| Compound | Space group | System | Functional | Remark | Result |
|---|---|---|---|---|---|
| trigonal HgZnSeTe | #156 | -3% biaxial strain in the (001) plane | PET-OMAD-S (machine-learned potential) | - | lowest zone-centre optic mode frequency (negative when imaginary) 14.28 cm^-1 |
| hexagonal lanthanum lutetium oxide | #187 | - | r2SCAN | - | formation energy -3.49 eV per atom |
| cubic Ca3NSb | #221 | at 3 GPa | PET-OMAD-S+D3(BJ) (machine-learned potential) | - | average κ_L at room temperature 8.097 W/mK; directionally averaged lattice thermal conductivity at room temperature without isotope scattering 8.280 W/mK |
| monoclinic HgCd2SeTe2 | #8 | - | r2SCAN | - | formation energy -0.49 eV per atom |
| CuZrGe | I4/mmm | - | HSE06 | - | formation energy -0.68 eV per atom |
| cubic AlRh2Nb | #225 | - | LDA | without LO-TO splitting | top zone-centre optical mode 292 cm^-1 |
| Si2Ge3C | Imm2 | at 5 GPa | SevenNet-0 (machine-learned potential) | doubtful: it relaxed to a cell whose proportions differ from the given one's by over 8% | atomic volume 17.1 Å^3/atom |
| LiZnP | P63mc | - | PBEsol | - | bulk modulus 72 GPa |